Calculated properties

## ScInN₂ (R-3m), Zr-on-Sc substitution, +1.2% (0001) biaxial strain ({111} of the parent cubic lattice), 25% Zr-doped
r2SCAN results
theoretical largest gap near EF: 2.196 eV
theoretical HOMO-LUMO gap: 0.000 eV

## Mg₃Cd₅Zn₂S₆Se₄ (P1)
r2SCAN results
me*: 0.18 mₑ